DFT results

According to r2SCAN meta-GGA, P₂Pt₈Sr (C2/m) has a mean Bader charge (Sr) of 1.44 e, a mean Bader charge (Pt) of -0.27 e and a mean Bader charge (P) of 0.35 e.

According to r2SCAN meta-GGA, Cu₂LaMg (R-3m) has a mean Bader charge (La) of 1.28 e, a mean Bader charge (Mg) of 1.40 e and a mean Bader charge (Cu) of -1.34 e.

At the r2SCAN meta-GGA level, CuNiS2 (I-42d) shows a mean Bader charge (Cu) of 0.63 e, a mean Bader charge (Ni) of 0.72 e and a mean Bader charge (S) of -0.67 e.

At the r2SCAN meta-GGA level, Ga₃Mg₅ (Cmmm) shows a mean Bader charge (Mg) of 1.42 e and a mean Bader charge (Ga) of -2.37 e.

At the r2SCAN+rVV10 level, CrSe₄Ta₄ (Pbam) shows a mean Bader charge (Cr) of -0.47 e, a mean Bader charge (Ta) of 1.07 e and a mean Bader charge (Se) of -0.96 e.

According to r2SCAN meta-GGA, MgScY₂ (P4/mmm) has a mean Bader charge (Y) of 0.77 e, a mean Bader charge (Sc) of -0.71 e and a mean Bader charge (Mg) of -0.83 e.

At the r2SCAN meta-GGA level, Ta3MoCo2 (Fmm2) shows a mean Bader charge (Ta) of 0.77 e, a mean Bader charge (Mo) of 0.02 e and a mean Bader charge (Co) of -1.17 e.

At the r2SCAN meta-GGA level, BLaSi₂Tc₂ (P4/mmm) shows a mean Bader charge (La) of 1.56 e, a mean Bader charge (Tc) of -0.18 e, a mean Bader charge (Si) of -0.30 e and a mean Bader charge (B) of -0.61 e.

At the r2SCAN meta-GGA level, IrLi₂O₆Pa (R-3) shows a mean Bader charge (Li) of 0.90 e, a mean Bader charge (Pa) of 2.99 e, a mean Bader charge (Ir) of 2.12 e and a mean Bader charge (O) of -1.15 e.

According to r2SCAN meta-GGA, Au₂Ca₂GaIn₃ (Cm) has a mean Bader charge (Ca) of 1.39 e, a mean Bader charge (Au) of -1.35 e, a mean Bader charge (In) of -0.01 e and a mean Bader charge (Ga) of -0.04 e.

At the r2SCAN meta-GGA level, GaP₂Ta₅ (I4/mcm) shows a mean Bader charge (Ta) of 0.85 e, a mean Bader charge (Ga) of -1.08 e and a mean Bader charge (P) of -1.58 e.

According to r2SCAN meta-GGA, Cu₂Si₂Sr₃ (C2/m) has a mean Bader charge (Sr) of 1.32 e, a mean Bader charge (Cu) of -0.72 e and a mean Bader charge (Si) of -1.27 e.